First-principles data

Calculations on La(iPrCp)3 adsorbed on bare Cu(111) (coverage 0.67 per nm², intact) with r2SCAN+rVV10 yield a shortest bond length between an C atom of the adsorbate and an Cu atom of the surface of 2.29 Å, a largest change in d(La–C) from the free to the adsorbed molecule of 0.146 Å, a largest adsorption-induced change in C-C bond length of 0.020 Å and a largest change in d(C–H) from the free to the adsorbed molecule of 0.016 Å.
Calculations on the reaction SiClF2* → SiClF* + F* on Si-terminated MnP-type RhSi(011) (axes b < a < c) with harmonic transition-state theory on r2SCAN+rVV10//rev-vdW-DF2 (remark: the same calculation in rev-vdW-DF2 missed its lab check on barriers) yield a log10(k<sub>1</sub>/s⁻¹), forward step, T = 200 °C of 9.6, a log10(k<sub>1</sub>/s⁻¹), forward step, T = 300 °C of 10.1, a log10(k<sub>1</sub>/s⁻¹), forward step, T = 400 °C of 10.4 and a log10 of the site-normalized backward rate constant in s⁻¹ at unit coverages, 300 °C of 7.0.
With PBEsol ΔSCF on r2SCAN+rVV10 geometries, we obtain for a C atom (in C6H19AlHfN3O2; bonded to 3 H and N; one of 6 alike) of the adsorbed product of the step Al-O-H* + Hf(NMe2)4 → Al-O-Hf(NMe2)3* + HNMe2 (earlier: AlMe3 monomer binds at O-H and loses Me as CH4, then H2O replaces the grafted group's Me with OH, releasing CH4 (twice)) on SiO<sub>2</sub>(101) (α-cristobalite, single SiOH: 4.9 nm⁻²) (θ = 0.61 nm⁻²) (remark: not checked against measurements; the product may have lower forms) a C 1s binding energy minus that of C bonded to 3 H and one N in Hf(NMe2)4 gas of -0.13 eV.
With RPBE, we obtain for the Σ5 (110)/(7-10)[001] asymmetric tilt grain boundary in bcc W (remark: the same calculation in r2SCAN missed its lab check) a grain boundary formation energy of 2.569 J/m^2.